DFT results

## sphalerite-type BeO with Mg occupying 33.3% of the cation sublattice, stress-free, one quasi-random Be32Mg16O48 cell
r2SCAN+rVV10 results
effective coordination of Be atoms: 3.9
mean bond length around Be: 1.674 Å
effective coordination of Mg atoms: 4.0
mean bond length around Mg: 1.919 Å
effective coordination of O atoms: 3.5
mean bond length around O: 1.714 Å